Computed values

Calculations on LiNi2Si [Fm-3m] (element: Ni) with r2SCAN, harmonic yield a root-mean-square displacement of Ni along one axis at 298 K by r2SCAN of 0.073 Å.